Computed values

| Crystal | Case | Theory | Remark | Result |
|---|---|---|---|---|
| the reaction ZrCl4* + SiCl3* → ZrCl3* + SiCl4* on Si-terminated ZrSi2(021) (axes c < a < b) | - | optB88-vdW//rev-vdW-DF2 | this method puts whole depositions too far uphill | reaction energy with each species adsorbed separately 0.98 eV |
| 4H-SiC(000-1) surface with each topmost C atom terminated by one H atom | etch step (*Si)CH3 → *SiH + CH2(g) (CH2 leaving; once the site has reacted with 2 H2), 0.98 nm² surface cell | HSE06-D3(BJ)//r2SCAN+rVV10 | r2SCAN+rVV10 missed its lab check on desorption; may include the relief of strain in an etched pit; on the hexagonally stacked one of this polytype's two terraces | net energy change of the reaction ending in isolated products 4.54 eV |
| Ge(110) with one F bonded to every outermost Ge atom | etch step (*Ge)(*GeF)GeF2 + H(g) → (*GeF)GeHF2 + *Ge• (H• breaking the Ge-Ge back bond; once the site has reacted with 1 F2), 1.36 nm² surface cell | HSE06-D3(BJ)//r2SCAN+rVV10 | not checked against measurements | reaction energy referenced to the separated reactants -1.98 eV |
| borophosphosilicate glass with three B and two P to 14 Si (modelled as Si28B6P4O75) | reaction P-O + HCl → P-Cl + H-O of one molecule with one P-O bond, at one 1.58 Å bond picked for a low product, with the attacked P bonded to 4 O, and the leaving O to 1 P and 1 Si at an angle of 122° to the bond | r2SCAN on r2SCAN+rVV10 geometries | the same calculation in r2SCAN+rVV10 missed its lab check on reaction energies; the glass is a bond-switching model; other bonds change too; the molecule splits at another bond first | energy change on reaction, starting from the free gas and the gas-free glass (negative when favoured) 0.12 eV |
| elementary step SiF<sub>2</sub>I* → SiF<sub>2</sub>* + I* on the Si-terminated (210) surface of HfSi (cell with b < c < a) | - | r2SCAN+rVV10//rev-vdW-DF2 | not checked against measurements | reaction energy with each species adsorbed separately 0.04 eV |
| the reaction CCHCHCC* → CHCC* + CHC* on Cu(111) | - | r2SCAN+rVV10//rev-vdW-DF2 | not checked against measurements | reaction energy with each species adsorbed separately 1.16 eV |
| CH<sub>4</sub>* dissociation to CH<sub>3</sub>* and H* on the Al/Co-terminated CoAl(110) surface at a preadsorbed Al(CH<sub>3</sub>) coverage of 6.6 nm⁻² | surface cell area 0.91 nm² | r2SCAN+rVV10//rev-vdW-DF2 | not checked against measurements; the layer rearranges into a higher form than its reference, and a lower one may exist; the slab's lower magnetic state isn't used | reaction energy with each species adsorbed separately 0.48 eV |
| hydrogen-terminated silicon (110) with one Si-H bond per top-layer atom | etch step (*Si)(*SiH)2Si• + SF4(g) → (*Si)(*SiH)2SiF + SF3(g) (the dangling bond taking F from SF4), 1.25 nm² surface cell | rev-vdW-DF2//r2SCAN+rVV10 | not checked against measurements; a structure isn't fully relaxed | E<sub>rxn</sub> (non-interacting products minus non-interacting reactants) -1.73 eV; desorption energy of the gas-phase product 0.21 eV |